First-principles data

When the potassium bromide KBr2 (#12) is calculated with r2SCAN+rVV10, the theoretical density is 3.06 g/cm3, the energy above the convex hull of competing phases is 51 meV per atom and the cohesive energy of the solid is 2.60 eV per atom.

When intermetallic RbAu4In2 (#140) is calculated with r2SCAN+rVV10, the theoretical density is 11.31 g/cm3, the energy above the convex hull of competing phases is -10 meV per atom, the cohesive energy of the solid is 3.34 eV per atom and the Fermi-level density of states is 0.27 per eV per atom.